r²SCAN+rVV10 run on 4H-SiC(0001) slab whose top-layer Si atoms are each capped with a single H, etch step (*C)3SiH + Br(g) → (*C)3Si• + HBr(g) (Br• taking H), A_cell = 0.98 nm² (remark: on the hexagonally stacked one of this polytype's two terraces; without the halogen atom's spin-orbit coupling) finished: ZPE correction to E_ads (before reaction) = -0.07 eV, ZPE contribution to the overall reaction energy (reactants and products both separated) = -0.08 eV
r²SCAN + transition-state theory with a kT/h prefactor run on Si dangling bond with three Si back-bonds in the near-interface region of Si(001) covered by SiO2, 0.7 Å into the Si from interface 2, total charge +1, reaction: Si-H + H in a bond of the channel → bare Si + H2 (remark: one path at one site in one model; the same calculation in HSE06 missed its lab check) finished: log10 kr (s⁻¹, ZPE-corrected, T = 125 °C) = 8.1, log10 kr (s⁻¹, ZPE-corrected, T = 400 °C) = 10.3
r²SCAN-D4//PBE0-D3(BJ) run on the gas-phase reaction [Ir(CO)4]2 → 2 Ir(CO)4 (remark: not checked against measurements; the dimer is a loose pair) finished: ΔH_diss at 298 K = 171.0 kJ/mol
r2SCAN run on InGaZnO4 (amorphous, quench rate = 270 K/ps), O atom (bonded to 1 In, 1 Ga and 1 Zn; 3.18 Å from the defect) at an O vacancy (charge 0; the missing O was bonded to 3 In and 1 Ga; nearest metals In at 1.5 Å, In at 2.1 Å, In at 2.4 Å, Ga at 2.8 Å and In at 3.7 Å) (remark: not checked against measurements; a learned potential made the glass; with the core hole its sign may differ) finished: ΔEB(O 1s, initial state) with respect to the pristine-film O average = -0.50 eV, O 1s binding energy shift in the initial-state approximation, relative to the same atom without the defect = 0.25 eV
RPBE run on NiAl [Pm-3m], N in an interstitial position (remark: not checked against measurements) finished: formation energy relative to the most stable N site in the extreme Ni-rich limit, where a native defect has zero formation energy = 0.03 eV, formation energy relative to the most stable N site in the extreme Al-rich limit, where a native defect has zero formation energy = 0.94 eV, defect formation energy relative to the lowest-energy N site, with chemical potentials halfway between their extremes = 0.48 eV
r2SCAN run on a-In–Ga–Zn–O with cation ratio In:Ga:Zn = 2:1:2, In atom (bonded to 6 O; 3.49 Å from the defect) at an O vacancy (charge +2; the missing O was bonded to 1 Ga and 3 Zn; nearest metals Ga at 2.1 Å, Zn at 2.2 Å, Zn at 2.3 Å, Zn at 2.7 Å and Zn at 3.2 Å) (remark: such values missed their lab check, which had only other elements; a learned potential made the glass; includes a lasting rearrangement of the glass) finished: ¹¹⁵In quadrupolar coupling constant C_Q = 152 MHz, electric field gradient asymmetry parameter = 0.57
r²SCAN on HSE06 geometries run on diamond cubic Si [Fd-3m], B on Si's site next to interstitial Cr, charge 0, spin 5/2, about C3v symmetry, nucleus: Si with 4 Si at 2.35 to 2.36 Å, 4.61 Å from the atom with the most spin, mean of 3 alike finished: spin-up minus spin-down electron count in the atom's Voronoi cell = 0.010 electrons
DD-r²SCAN run on wurtzite GaN [P63mc], Sr on Ga's site, net spin 1 μB at charge 0 and 0 μB at charge -1 (remark: such values missed their lab check) finished: vertical photoluminescence energy for electron capture at charge 0 = 1.95 eV, E_opt (vertical), electron photoionization to the conduction band from charge -1 = 3.26 eV, vertical optical emission energy, defect to valence band, charge -1 before capture = 0.43 eV, vertical optical transition energy for hole ionization at q = 0 = 1.74 eV
PBE0-D3(BJ)//ωB97X-D3(BJ) run on gaseous RuCl4, name: ruthenium tetrachloride (remark: not checked against measurements) finished: vertical photodetachment energy of the anion = 4.58 eV
HSE06 run on wurtzite CdSe [P6_3mc], substitutional Sn on the Cd site (remark: a charge may not be stable) finished: PL FWHM (300 K, hole capture, initial charge +1) = 0.38 eV
r2SCAN run on amorphous In-Zn-O with In:Zn = 1:3, Zn atom (bonded to 3 O and 1 H; to 4 O without the defect; 1.70 Å from the defect) at an O vacancy holding two H (charge +2; as one H on metal and a hydroxyl; the missing O was bonded to 1 In and 3 Zn; nearest metals Zn at 1.9 Å, Zn at 1.9 Å, In at 2.4 Å, Zn at 2.5 Å and Zn at 3.0 Å) (remark: not checked against measurements; a learned potential made the glass; without the cell's charged background, about 0.2 eV higher per unit of positive charge; with the core hole its sign may differ) finished: ΔEB(Zn 1s, initial state) with respect to the pristine-film Zn average = 1.10 eV, Zn 1s binding energy shift in the initial-state approximation, relative to the same atom without the defect = 1.01 eV
LDA run on La-doped wurtzite Al0.83Sc0.17N with La on 12.5% of cation sites, fully relaxed, single Al34Sc8La6N48 SQS, single domain (remark: not checked against measurements) finished: stiffness coefficient C11 = 247 GPa, stiffness coefficient C12 = 140 GPa, stiffness coefficient C13 = 120 GPa, stiffness coefficient C33 = 224 GPa, stiffness coefficient C44 = 74 GPa
harmonic transition-state theory on optB88-vdW//rev-vdW-DF2 run on iodine transfer from adsorbed SiClI to the Si-terminated (10-11) surface of hexagonal MoSi2 to form adsorbed SiCl (remark: the same calculation in rev-vdW-DF2 missed its lab check on barriers; the surface itself rearranges; the saddle has no imaginary mode on a rigid slab; the barrier may be too low, as DFT didn't follow the whole path) finished: log10 of the forward rate constant in s⁻¹ at 200 °C = 8.7, log10 of the forward rate constant in s⁻¹ at 300 °C = 9.4, log10 of the forward rate constant in s⁻¹ at 400 °C = 9.9, log₁₀(k_−1/s⁻¹), reverse step, per site with θ = 1 for each reacting adsorbate, T = 300 °C = 5.5
harmonic transition-state theory on optB88-vdW//rev-vdW-DF2 run on reaction IrH(CO)3* + H* → Ir(CO)3* + H2* on the Al/Ir-terminated IrAl(110) surface (remark: the same calculation in rev-vdW-DF2 missed its lab check on barriers; only an estimate, as no saddle converged) finished: log10 of the forward rate constant in site⁻¹ s⁻¹ at 200 °C and unit coverages = -0.1, log10 of the forward rate constant in site⁻¹ s⁻¹ at 300 °C and unit coverages = 2.1, log10 of the forward rate constant in site⁻¹ s⁻¹ at 400 °C and unit coverages = 3.7, log₁₀(k_−1/s⁻¹), reverse step, per site with θ = 1 for each reacting adsorbate, T = 300 °C = 4.6
r²SCAN+rVV10//rev-vdW-DF2 run on the reaction CCC* → C2* + C* on Si-terminated NbSi2(10-12) (remark: not checked against measurements; the surface itself rearranges) finished: surface reaction energy ΔE, each adsorbate in its own cell = 0.91 eV
r²SCAN+rVV10 run on AlEt3 adsorbed on bare NiSi(010), in the setting Pnma, whose b is the shortest axis, molecular adsorbate, areal density 0.89 nm⁻² (remark: the thin slab distorts; the surface is metastable, as it has a lower form; at best metastable, as a reacted form is lower in r2SCAN+rVV10) finished: Q_Bader(adsorbate), net = 0.21 e, ΔΦ = -0.34 eV
transition-state theory on ωB97M-V//r²SCAN+rVV10 run on amorphous Al2O3 with 7.2 OH/nm², CF3C2H4SH adsorbed, in-plane cell area 1.11 nm² (remark: not checked against measurements; one patch of a glass that a learned potential made; the slab has a lower form) finished: molecular desorption activation energy from the local Arrhenius slope at 250 °C = 0.89 eV, base-10 logarithm of the rate constant for desorption of the intact molecule in s⁻¹ at 150 °C = 7.4, base-10 logarithm of the rate constant for desorption of the intact molecule in s⁻¹ at 250 °C = 9.4, base-10 logarithm of the rate constant for desorption of the intact molecule in s⁻¹ at 350 °C = 10.8, base-10 logarithm of the rate constant for desorption of the intact molecule in s⁻¹ at 450 °C = 11.7
r²SCAN+rVV10 run on a (110) superlattice of rutile TiO2 and ZrO2, 1 and 3 cation planes in turn, stress-free, space group Pm, the ideal rutile cell's axes a ≤ b (remark: this method missed its lab check; the cell is polar, so this may be a frozen ferroelectric's response; undoped rutile TiO2 comes out much too soft) finished: soft-mode frequency (E ∥ a) = 179 cm^-1, soft-mode frequency along the b axis = 179 cm^-1, ω_soft (E ∥ c) = 266 cm^-1, soft-mode share of the a-axis lattice permittivity = 0.20, relative contribution of the soft mode to the lattice dielectric constant along b = 0.20, fraction of the c-axis ionic permittivity due to the soft mode = 0.16
BEEF-vdW + harmonic transition-state theory on rescaled rev-vdW-DF2 geometries and vibrations run on nitrogen outdiffusion at the iridium (111) surface, 1.7 N atoms/nm², from the lowest-energy site at a depth of 2.15–4.3 Å to the lowest-energy site within 2.15 Å below the surface finished: log10 of the rate coefficient in 1/s at 200 °C = -10.2, log10 of the rate coefficient in 1/s at 300 °C = -6.1, log10 of the rate coefficient in 1/s at 400 °C = -3.3
optB88-vdW//r²SCAN+rVV10 run on O-terminated TiN(111) with 1 ML O on the sites of the next N layer and H on 1/3 of the O atoms, Mo(CO)6 adsorbed, in-plane cell area 0.93 nm² (remark: not checked against measurements) finished: energy change on adsorption of the intact molecule (negative if bound) = -0.60 eV
harmonic transition-state theory on RPBE//rev-vdW-DF2 run on AlHCl2* → AlHCl* + Cl* on Co(0001) (remark: the path may not begin at the reactant's pose) finished: log₁₀(k_−1/s⁻¹), reverse step, per site with θ = 1 for each reacting adsorbate, T = 300 °C = 11.3, log10 of the reaction probability per incident gas molecule at 300 °C = -0.1
PBEsol run on monoclinic HfO2, Sn in an interstitial position, at the lowest point of the migration energy curve (remark: not checked against measurements) finished: P_min (q = 0), lowest principal value of the elastic dipole tensor Pij (P > 0 for expansion) = 11.8 eV, P2 (q = 0), elastic dipole tensor eigenvalue with P1 ≤ P2 ≤ P3 (positive for expansion) = 25.8 eV, maximum eigenvalue of the elastic dipole tensor Pij for q = 0 (positive = expansive) = 30.6 eV
ωB97X-D3(BJ) run on gaseous RhOBr2⁻, triplet, anion of: dibromooxorhodium finished: rhodium–oxygen distance = 1.676 Å, central atom–ligand distance d(Rh–Br) = 2.456 Å, bond angle ∠(Br–Rh–Br) = 146 °, θ_Br-Rh-O = 107 °
r²SCAN+rVV10 run on a 5-atom Au cluster on bare θ-TaN(0001), ending in Ta, lowest form found, unreacted with the surface (remark: this method missed its lab check; the program warned about an electronic state; the slab's magnetism may be an artefact) finished: binding energy per atom relative to isolated adatoms (positive = bound) = -0.05 eV, dissociation energy for loss of one atom as an isolated adatom = -0.05 eV, formation energy per metal atom (reference: bulk metal) = -0.86 eV, Eb/n relative to isolated gas-phase atoms (positive = bound) = 4.68 eV, energy cost of dividing into two surface-bound clusters with 3 and 2 atoms = -0.03 eV
r2SCAN run on CsCl-type RuAl(110) / MnP-type NiSi(010) junction, stack given from the bottom upwards, 9:4 matched surface cells, coherency strain up to 2%, azimuthal misorientation 9° between successive crystals' close-packed rows (remark: an idealized interface; a lower structure may exist) finished: area-normalized net Bader charge of the bottom RuAl slab = -0.3 e/nm², net Bader charge per unit area of the upper NiSi = 0.3 e/nm²
r²SCAN+rVV10 run on m-phase Hf0.5Zr0.5O2 (P21/c) with a cerium content of 12.5% of all cations, coherent with the (111) plane of the polar phase at +2% biaxial strain, in its own most stable orientation, one SQS supercell (Hf14Zr14Ce4O64) finished: ρ = 8.048 g/cm³, effective phonon frequency of the polar modes = 320 cm^-1
HSE06 on r²SCAN geometries run on ZnSe [F-43m], slip by 1/2[1-10] on (111), in the shuffle set, under 3% tensile strain along the plane's normal, counting the work against that constant stress (remark: not checked against measurements) finished: γ_usf, relaxed parallel as well as perpendicular to the slip plane = 764 mJ/m²
r²SCAN+rVV10//rev-vdW-DF2 run on SiHF3(ads) on W(110) (remark: the same calculation in rev-vdW-DF2 missed its lab check; some starts fell apart, so it may be short-lived) finished: energy of adsorption (negative = exothermic) = -0.33 eV, ΔEf (vs. HF(g), SiH4(g), H2(g)) = -4.48 eV
r2SCAN run on F at the coherent Ir(111)/Ru(0001) interface, area per solute 0.77 nm², surface cell ratio 1:1, relative rotation 0°, residual Ru strain 0.5% / 0.5% (remark: not checked against measurements; an idealized interface, with no sites tried inside the Ru) finished: segregation energy at the most stable site, relative to a substitutional site in bulk Ir (negative = favorable segregation) = -0.43 eV
HSE06 run on GaN with SiO2 films on its polar faces, Ga atom (bonded to 1 H at 1.54 Å and 3 O at 1.87 to 1.92 Å; bonded to the added H; 2.2 Å into the amorphous SiO2 from the interface at the N face (000-1) of GaN) at interstitial H (charge -1; 3.7 Å into the amorphous SiO2 from the interface at the N face (000-1) of GaN) in a stack (remark: one small model of the interface) finished: IAO partial charge on Ga in the ground state = 0.96 e
LAK on r²SCAN geometries run on amorphous form of Ga2O3, O atom (neighbours Ga at 1.84 Å (which has 4 O), Ga at 1.85 Å (4 O), Ga at 2.09 Å (4 O); 2.84 Å from the defect) at an O vacancy holding one H (charge 0; as H on metal; the missing O was bonded to 3 Ga; nearest metals Ga at 1.8 Å, Ga at 1.8 Å, Ga at 2.5 Å, Ga at 3.1 Å and Ga at 3.4 Å) (remark: not checked against measurements; a learned potential made the glass; this form is never the stable one in HSE06) finished: A_iso(¹⁷O) = -94.0 MHz, smallest-magnitude ¹⁷O A-tensor principal component = -84.0 MHz, ¹⁷O hyperfine tensor eigenvalue of second-largest magnitude = -84.0 MHz, oxygen-17 principal hyperfine parameter A of largest magnitude = -115 MHz
r2SCAN run on wurtzite ZnO, substitutional Te on the O site, charge state 0 (remark: such values missed their lab check) finished: initial-state chemical shift of the O 1s binding energy with respect to the defect-free host, averaged over 3 atoms located 3.3 Å from the center of the defect = -0.12 eV, initial-state chemical shift of the O 1s binding energy with respect to the defect-free host, averaged over 7 atoms located 3.4 Å from the center of the defect = -0.02 eV, defect-induced change in the 1s binding energy of one oxygen atom 5.1 Å from the center of the defect (initial-state model, relative to the perfect crystal) = 0.15 eV